DFT results

Compound, Symmetry, Case, Theory, Remark, Result
Mo3Co3Al2, No. 155, -, MACE-MPA-0 (machine-learned potential), -, formation energy per atom -0.1 eV atom⁻¹
Li2AgAsS4(100) slab, No. 121, 8.3 Å slab, sX-LDA, -, ionization potential (IP) 6.5 eV
ordered Mg0.5Zn0.5InSiN3, No. 1, -, PET-MAD-S 1.6 (machine-learned potential), -, incompressibility 168 GPa
Ga6NP4As, R3, -, PBEsol, -, average volume per atom 19 Å^3/atom
hcp Ba, P63/mmc, "(0001) surface, 7.1 Å film", PBEsol, -, E_surf 0.4 J/m2
WSnS3Se, No. 44, -, PBEsol, -, average volume per atom 23 Å^3/atom
MgAcReO6, No. 149, "neutral Re self-interstitial (Re(i)), 27-atom host supercell", PBEsol, -, net magnetic moment of the simulation cell (spin only) 0.999 Bohr magnetons; largest local magnetic moment (spin contribution) 0.699 Bohr magnetons
CPb3, Pmmn, -, HSE06, doubtful: it includes the strain energy of another functional's geometry, formation energy per atom 0.9 eV atom⁻¹
TaMo5Pt10, Immm, -, HSE06, -, calculated VBM–CBM gap 0.0 eV
HfGaS, No. 129, "neutral Ga-on-S antisite defect (Ga(S)), pure-element reservoirs, 24-atom supercell", PBEsol, -, ΔEf 2.8 eV
Mg2TiAu3, P4/mmm, "(101) surface, 12.1 Å film", PBEsol, -, calculated VBM–CBM gap 0.0 eV
famatinite Cu3SbS4, No. 121, -, r2SCAN, -, density of states within about 0.4 eV of the Fermi energy 0.240 states/eV per atom